| compound | symmetry | system | theory | result | expt. |
|---|---|---|---|---|---|
| InO4V-V | - | - | r2SCAN | unit-cell edge length a 4.738 Å; unit-cell parameter b 5.631 Å; lattice parameter c 4.942 Å; β (conventional cell) 92.15 deg | - |
| AlB2-type B2Ta | P6/mmm, hexagonal | - | r2SCAN | unit-cell edge length a 3.091 Å; lattice parameter c 3.316 Å; crystal density 12.26 g cm⁻³; average distance from each atom to its closest neighbor 2.002 Å; mean Ta–neighbor distance (12 nearest neighbors) 2.436 Å | a = 3.088, c = 3.226 Å (hexagonal), density = 12.6 g/cm³ (AlB2 type, X-ray) |
| BaP3Zn3 | Pm-3n, cubic | cadmium-on-zinc substitution, sublattice concentration 1/12 | r2SCAN | unit-cell edge length a 6.736 Å; ⟨dNN⟩ (dopant site, 4-fold coordination) 2.540 Å; per-atom volume change ΔV/V0 2.024 % | - |
| AgAu3La4 | Pm, monoclinic | hafnium-on-lanthanum substitution (site 4 of 4), sublattice concentration 1/16 | r2SCAN | unit-cell edge length a 5.905 Å; unit-cell parameter b 4.875 Å; lattice parameter c 7.586 Å; ⟨dNN⟩ (dopant site, 7-fold coordination) 2.967 Å; per-atom volume change ΔV/V0 -2.052 % | - |
| Fe2CoGe | F-43m | Ni substituting for Co, 1 in 8 | r2SCAN | unit-cell edge length a 5.690 Å; ⟨dNN⟩ (dopant site, 8-fold coordination) 2.482 Å; per-atom volume change ΔV/V0 0.060 % | - |
| Mo2NiAl9 | P1 | - | r2SCAN | unit-cell edge length a 4.869 Å; unit-cell parameter b 4.869 Å; lattice parameter c 9.058 Å | - |
| MoS10W4 | R3m, rhombohedral | - | r²SCAN+D3(BJ) | unit-cell edge length a 3.170 Å; lattice parameter c 92.78 Å | - |
| BeTe2Zn | Pmn21, orthorhombic | - | PBEsol | unit-cell edge length a 4.123 Å; unit-cell parameter b 8.273 Å; lattice parameter c 5.835 Å; crystal density 5.500 g cm⁻³; average distance from each atom to its closest neighbor 2.474 Å; mean Be–neighbor distance (4 nearest neighbors) 2.452 Å | - |
| double perovskite AlO6Sr2Ta | - | iridium-on-tantalum substitution, sublattice concentration 1/4 | r2SCAN | unit-cell edge length a 7.779 Å; ⟨dNN⟩ (dopant site, 6-fold coordination) 1.973 Å; per-atom volume change ΔV/V0 -0.566 % | - |
| Mg3MnSc5Si6 | Amm2, orthorhombic | closely spaced dopants | r2SCAN | unit-cell edge length a 11.63 Å; unit-cell parameter b 9.729 Å; lattice parameter c 9.655 Å; minimum distance between the two manganese atoms 3.482 Å | - |
| AlN4Sc3 | Pmmn, orthorhombic | titanium-on-scandium substitution (site 1 of 3), 8.33% Ti doping | r2SCAN | unit-cell edge length a 3.085 Å; unit-cell parameter b 4.438 Å; lattice parameter c 12.37 Å; ⟨dNN⟩ (dopant site, 6-fold coordination) 2.137 Å; per-atom volume change ΔV/V0 -1.384 % | - |
| B2Mo5P | Fmmm, orthorhombic | - | r2SCAN | unit-cell edge length a 8.437 Å; unit-cell parameter b 8.444 Å; lattice parameter c 11.10 Å | - |